Calculated properties

crystal & space group & theory & remark & formation energy from the elements [eV atom⁻¹] \\
\hline
CuAuIn4 & #97 & LDA & doubtful: it includes the strain energy of another functional's geometry & -0.09 \\
Al3CoPt2Ti3 & #189 & mBEEF & - & -0.89 \\
strontium zinc oxide (SrZnO2) & #62 & vdW-DF-cx & doubtful: it includes the strain energy of another functional's geometry & -2.26 \\
ordered Ba0.5Sr0.25Ca0.25 & #99 & r2SCAN & - & 0.02 \\
RuMnTa2 & #225 & revTPSS & - & -0.27 \\
LaVO4 & I41/a & r2SCAN & - & -3.27 \\
NiFeCo2Zr8 & #89 & PBEsol & - & -0.27 \\
AuLuSrS3 & #63 & MS1 & doubtful: it includes the strain energy of another functional's geometry & -1.58 \\
TaTi2ZrGe2 & #99 & r2SCAN & - & -0.64 \\
AlGa5Sb5As & #156 & PBEsol & - & -0.14 \\
Mo3Ta2Nb & #38 & PBEsol & - & -0.11 \\
ordered Ge0.6Sn0.4Se0.2Te0.8 & #107 & r2SCAN & - & -0.09 \\
AlRhBr6 & #5 & r2SCAN & doubtful: it includes the strain energy of another functional's geometry & -1.06 \\
PdHfSi & #62 & PBEsol & - & -1.03 \\
AuLaF6 & #225 & r2SCAN & - & -2.54 \\
sodium lanthanum titanate (NaLaTi2O6) & #146 & MS1 & doubtful & -3.21 \\
Ag2Ti & #139 & HSE06 & doubtful: it includes the strain energy of another functional's geometry & 0.07 \\
Ta2La5O12 & #12 & WC & doubtful: it includes the strain energy of another functional's geometry & -3.41 \\
Zr3S3Se2Te & #8 & HSE06+D3(BJ) & doubtful: it includes the strain energy of another functional's geometry & -1.59 \\
MgPSe3 & R-3 & mBEEF & doubtful: it includes the strain energy of another functional's geometry & -0.68 \\
ordered Al0.5Ga0.5As0.5Sb0.5 & #9 & WC & doubtful: it includes the strain energy of another functional's geometry & -0.24 \\
In3Al2P3As2 & R3m & PBEsol & - & -0.30 \\
GaCa3N3 & #123 & rev-vdW-DF2 & - & -0.89 \\
CuGaSn & P4/nmm & PET-MAD-S 1.6 (machine-learned potential) & - & 0.03 \\
CuPt3Ti4 & #47 & PET-OMat-S (machine-learned potential) & - & -0.71 \\
Al2P & #164 & LDA & - & 0.06 \\
WVSiN & Pmm2 & r²SCAN+D3(BJ)-ATM & - & -0.35 \\
AuBO2 & Fmmm & PBEsol & - & -1.36 \\
RhZrLiGe & #216 & PET-OMAD-S (machine-learned potential) & - & -0.76 \\
Nb3Ni2 & I4/mmm & r2SCAN & - & -0.09 \\
SnZnLa2 & #25 & SOGGA & doubtful: it relaxed to a cell whose proportions differ from the given one's by over 8% & -0.55 \\
PbCd2O4 & #12 & MACE-MPA-0+D3(BJ) (machine-learned potential) & - & -1.13 \\